## orthorhombic Al1 As2 Ga3 P2 (space group Fmm2)
WC results
theoretical direct band gap: 1.219 eV

## Cd2Hg2STe3 (space group P3m1)
revM11 results
theoretical direct band gap: 3.957 eV

## orthorhombic Mo1 O8 V2 (space group Cmm2), (001) biaxial strain, ε = +1%
GLLB-SC results
theoretical direct band gap: 2.661 eV

## trigonal Cd1 S4 Se2 Zn5 (space group P3m1)
mTASK results
theoretical direct band gap: 3.183 eV

## CaCrO4 (space group I41/amd), at 5 GPa
B3LYP results
theoretical direct band gap: 3.888 eV

## orthorhombic Hg1 Se1 Te3 Zn3 (space group Pmm2), +3.38% shear deformation between [100] and [010]
HISS+SOC results
theoretical direct band gap: 1.398 eV
strain energy: 1.615 meV atom⁻¹
shearing stress (τ): 0.542 GPa

## orthorhombic As2 B4 P1 Sb1 (space group Pmm2)
ωB97X results
theoretical direct band gap: 5.969 eV

## trigonal Br6 In1 Rb1 Zn1 (space group P312)
RS-DDH results
theoretical direct band gap: 5.167 eV

## tetragonal As1 B1 Si2 (space group I$\bar{4}$2d), +1.5% equibiaxial strain in (001), other strain components zero
hybrid DFT (HSE06) results
theoretical direct band gap: 0.675 eV
strain energy: 6.180 meV atom⁻¹
average in-plane stress (σ$_{xx}$ + σ$_{yy}$)/2 (tensile > 0): 4.011 GPa

## rhombohedral bismuth triselenide (space group R$\bar{3}$m), uniaxial strain ∥ [0001]: -1.5%
HSE06+D3(BJ) results
theoretical direct band gap: 0.494 eV
measured: unstrained Bi2Se3 (tetradymite type, R-3m): band gap = 0.28 eV

## monoclinic Au5 Bi1 F8 (space group C2/m)
hybrid DFT (HSE06) results
theoretical direct band gap: 1.807 eV

## gurimite (barium orthovanadate), uniaxial strain ∥ [1$\bar{1}$00]: +0.75%
PBE0 results
theoretical direct band gap: 6.318 eV
measured: unstrained Ba3V2O8 (rhombohedral, R-3m): optical gap = 4.0 eV (fundamental absorption boundary, optical absorption)

## Sr2HfSe4 (space group Pbam), on the lattice of Sr2HfS4
RS-DDH+SOC results
theoretical direct band gap: 1.586 eV

## brownmillerite Sr2In2O5 (space group Ima2), +2% uniaxial strain along [001]
hybrid DFT (HSE06) results
theoretical direct band gap: 2.351 eV

## orthorhombic SeOF$_2$ (selenium oxydifluoride) (space group Pca2$_1$)
DD-RSH-CAM results
theoretical direct band gap: 8.163 eV

## MgSiO3 (space group Ibam)
evGW@r2SCAN results
theoretical direct band gap: 8.577 eV
measured: MgSiO3 (enstatite, Pbca): band gap = 8.8 eV (300 K, normal-incidence specular reflectance)

## orthorhombic Cu2 S2 Si1 Te1 (space group Imm2)
hybrid DFT (HSE06) results
theoretical direct band gap: 1.921 eV

## AgAlO2 (space group I-42d)
hybrid DFT (HSE06) results
theoretical direct band gap: 2.640 eV

## Fe2Al3Ga (space group C2), -0.5% biaxial strain in the (001) plane
hybrid DFT (HSE06) results
theoretical direct band gap: 1.144 eV
strain energy: 0.675 meV atom⁻¹
average in-plane stress (σ$_{xx}$ + σ$_{yy}$)/2 (tensile > 0): -1.756 GPa

## tetragonal ordered BeS$_{0.5}$Se$_{0.5}$ (space group P$\bar{4}$m2), +2% equibiaxial strain in (100), other strain components zero
PBEsol0 results
theoretical direct band gap: 4.243 eV

## orthorhombic ordered Hg$_{0.75}$Zn$_{0.25}$Te (space group Amm2), at a pressure of 2 GPa
HSE12 results
theoretical direct band gap: 0.790 eV

## trigonal Ca2 Cd1 O3 (space group P$\bar{3}$m1), in the unit cell of Sr$_2$CdO$_3$
DD-RSH-CAM results
theoretical direct band gap: 4.108 eV

## rock-salt calcium monotelluride (space group Fm$\bar{3}$m), at a pressure of 1.5 GPa
QSGW results
theoretical direct band gap: 4.484 eV

## rhombohedral Cd1 Hg2 Se5 Zn2 (space group R3m), in the unit cell of CdHg$_2$Zn$_2$S$_5$
B1WC results
theoretical direct band gap: 0.867 eV